r2SCAN on HSE06 geometries predicts that a nearest-neighbor In_Si–Au_Si pair in elemental silicon (charge +1, spin 1/2, about Cs symmetry, nucleus: Si with 4 Si at 2.35 to 2.36 Å, 3.73 Å from the atom with the most spin, mean of 2 alike) has a net spin on the atom (in its Voronoi cell) of 0.027 electrons.
r2SCAN meta-GGA predicts that an O atom (bonded to 2 Ga and 2 Zn; to 2 Ga and 1 Zn without the defect; 3.88 Å from the defect) at interstitial H (charge -1; as a hydroxyl; nearest metals Zn at 2.4 Å, Zn at 2.4 Å, Zn at 2.4 Å, Ga at 2.6 Å and In at 2.7 Å) in amorphous oxide with a metal composition of In:Ga:Zn = 1:3:2 (remark: such values missed their lab check; a learned potential made the glass; metals trap two of the electrons, and in HSE06 such forms are almost never as stable as charge +1; includes a lasting rearrangement of the glass) has a quadrupole coupling C_Q of ¹⁷O of -2.58 MHz and a field-gradient asymmetry η of 0.55.
r2SCAN-D4//rev-vdW-DF2 gives gaseous Cu4(C3H9O3P)4(O2CCF3)4 in the saturated vapor over solid Cu4(C3H9O3P)4(O2CCF3)4 (C3H9O3P has SMILES COP(OC)OC) (ordered representation of a disordered molecular crystal, in space group P-1, primitive cell containing 2 formula units) (remark: the same calculation in rev-vdW-DF2 missed its lab check on differences between like compounds; melting and decomposition are ignored; this method overstates metal-organics' vapor pressures, on average over tenfold) a mole fraction (at the temperature where the vapor pressure is 1 Torr) of 0.12.
DFT (PBEsol) gives terbium-doped Hf0.5Zr0.5O2 in the polar Pca2_1 phase, Tb on 12.5% of cation sites with compensating V_O on 3.12% of O sites (zero stress, single Hf14Zr14Tb4O62 SQS, homogeneous polarization switching via Pbcm, O ions crossing the cation planes) (remark: not checked against measurements) a switching barrier of 162.5 meV per formula unit, an energy of the reversed state relative to the start, with the dopants left in place of 23.0 meV per formula unit and a spontaneous polarization (half the charge switched along c) of 70.0 μC/cm².
harmonic transition-state theory on rev-vdW-DF2 predicts that the reaction IrCp(CO)2* → Ir(cyclo[CCHCHCHCH])(CO)2* + H* on Ir(211) precovered with 5.5 H per nm² (1.82 nm² surface supercell) (remark: this method missed its lab check on clean surfaces' barriers; may be too fast, as any rise to the separated fragments isn't counted) has a log10 of the reaction probability per collision from the gas (300 °C, if the layer doesn't block it) of 0.0.
r2SCAN meta-GGA predicts that P on Si's site next to Ti on Si's site in beta-Si3N4 (P63/m) (charge +1) (remark: such values missed their lab check) has an initial-state N 1s binding-energy shift from the perfect crystal (one atom 1.0 Å from the defect's centre) of 0.94 eV, an initial-state N 1s binding-energy shift from the perfect crystal (one atom 2.2 Å from the defect's centre, the lower in value of 2 sorts there) of 1.45 eV, an initial-state N 1s binding-energy shift from the perfect crystal (one atom 2.2 Å from the defect's centre, the higher in value of 2 sorts there) of 1.53 eV, an initial-state N 1s binding-energy shift from the perfect crystal (one atom 2.4 Å from the defect's centre, the lower in value of 2 sorts there) of 0.34 eV, an initial-state N 1s binding-energy shift from the perfect crystal (one atom 2.4 Å from the defect's centre, the higher in value of 2 sorts there) of 0.48 eV and an initial-state Si 2p binding-energy shift from the perfect crystal (one atom 2.7 Å from the defect's centre) of 0.70 eV.
ωB97X-D3(BJ) predicts that gaseous Mo(CH3N(CH3)NH)(N(CH3)2)3 has a dipole moment of 2.26 D.
HSE06 on r2SCAN geometries predicts that a Zn atom (bonded to 4 O; 2.56 Å from the defect) at an O vacancy (charge 0; the missing O was bonded to 1 Ga and 3 Zn; nearest metals Ga at 1.6 Å, Zn at 1.7 Å, Zn at 2.6 Å, Zn at 2.8 Å and Ga at 3.2 Å) in amorphous Ga-Zn mixed oxide with a molar Ga-to-Zn ratio of 1:5 (remark: such values missed their lab check; a learned potential made the glass) has a quadrupole coupling C_Q of ⁶⁷Zn of 34.8 MHz.
r2SCAN+rVV10 predicts that a gain peak (mostly the O-H stretch of OH bonded to two Zr) in the infrared difference spectrum (after less before, reacting groups only, field normal to the surface, 20 cm-1 line width) of the step O-H* + MoO2Cl2 → O-MoO2Cl* + HCl on (001) facet of monoclinic ZrO2 hydroxylated to 7.5 bridging OH sites per nm² (1.1 nm² supercell) (remark: not checked against measurements; the product may have lower forms) has an infrared intensity gained (per cell, as that of one line of the same height) of 25 km/mol.
HSE06 on r2SCAN+rVV10 geometries predicts that Ta in place of Hf at the 180° domain wall on (100) in polar orthorhombic (Pca21) HfO2 (with the tetragonal pattern reversed and the polar layers in register, charge +1, defect at (0, 0, 0) of the non-polar parent's cell, one defect per 51 Å² of wall, wall moving with oxygen crossing the cation plane) (remark: not checked against measurements; a well on the path isn't counted; uncorrected for its images' field, which can attract the wall) has a barrier for the wall to step through the defect (easier direction) of 0.154 eV, a barrier for the wall to step through the defect (harder direction) of 0.228 eV, a highest overall climb for the wall to pass the defect (easier direction) of 0.176 eV and a highest overall climb for the wall to pass the defect (harder direction) of 0.228 eV.
rev-vdW-DF2//r2SCAN+rVV10 predicts that the reaction Zr* + 4 F* + 3 Hacnac(g) → Zr vacancy + ZrF(acnac)3(g) + 3 HF(g) (acnac = 4-iminopent-2-en-2-olate) at a top Zr atom (originally bonded to 6 F) on (100) face of β-ZrF4 (surface unit cell of 1.54 nm²) (remark: r2SCAN+rVV10 missed its lab check on which materials etch) has an overall reaction energy per atom removed of 3.23 eV.
r2SCAN meta-GGA predicts that an O atom (neighbours Ga at 1.82 Å (which has 4 O), Ga at 1.88 Å (4 O), In at 2.22 Å (6 O); 1.54 Å from the defect) at an O vacancy with one H 4.4 Å away (charge +1; as H on metal; the missing O was bonded to 2 Ga and 1 Zn; the metals nearest to the vacant site are Ga at 1.8 Å, Ga at 2.0 Å, Zn at 2.7 Å, Zn at 2.9 Å and Zn at 3.2 Å) in a-InGaZnO4 obtained at a quenching rate of 3 K ps⁻¹ (remark: not checked against measurements; a learned potential made the glass; without the cell's charged background, about 0.2 eV higher per unit of positive charge; with the core hole its sign may differ) has an initial-state O 1s binding-energy shift (relative to its element's mean in the defect-free film) of 0.51 eV and an initial-state O 1s binding-energy shift (relative to the same atom without the defect) of 1.23 eV.